[r2SCAN] LaTeO4F (C2/m, no. 12): principal EFG component V_zz at the La site = -8.58 ×10²¹ V/m², EFG asymmetry parameter η at the La site = 0.07, La NQCC (absolute value) = 42.7 MHz, position of the highest-frequency peak in the lanthanum NQR spectrum = 9.16 MHz, principal EFG component V_zz at the Te site = 7.18 ×10²¹ V/m², EFG asymmetry parameter η at the Te site = 0.65